* NbHf3O (space group Pm-3m): r2SCAN meta-GGA volume 17 Å³ per atom
* HfB12 (hafnium dodecaboride) (space group Fm-3m): r2SCAN meta-GGA net moment 0.0 μB per atom
* MgCdAsCl (space group I212121): r2SCAN+rVV10 energy of formation -0.9 eV per atom
* AlRu6Dy2Ca3NaSi5 (space group P4mm): r2SCAN meta-GGA density 5.62 g/cm³, energy above competing phases 41 meV/atom, states at Fermi level 0.48 per eV per atom
* SnCaTe2 (space group Fd-3m): r2SCAN+rVV10 volume 32 Å³ per atom
* SnCo2Th (space group Fm-3m): r2SCAN meta-GGA bulk modulus 122 GPa
* Mn2B (dimanganese boride) (space group Cmcm): r2SCAN meta-GGA net moment 0.0 μB per atom
* AuLa2KO5 (space group P4/mbm): HSE06 hybrid DFT computed least direct gap 3.81 eV, computed band gap with spin-orbit coupling 3.71 eV
* Pb2Sc6N3S2 (space group P-3m1): r2SCAN meta-GGA largest atomic moment 0.08 μB, magnetisation 0.04 T, size of the spin polarisation at Fermi level 2 %
* TiO2 (titanium(IV) oxide) (space group Pm-3m): r2SCAN meta-GGA density 3.26 g/cm³, energy above competing phases 80 meV/atom, cohesive energy 6.70 eV/atom [expt.: TiO2 (phase not stated): density 4.26 g/cm³, cohesive energy 6.47 eV per atom]
* Sn3Sc2Ca3 (space group P6_3/mcm): r2SCAN meta-GGA density 4.19 g/cm³, energy above competing phases 66 meV/atom, cohesive energy 3.72 eV/atom, states at Fermi level 0.35 per eV per atom
* CrAl3O6(0001) slab (space group R3): r2SCAN meta-GGA surface energy 1.8 J/m²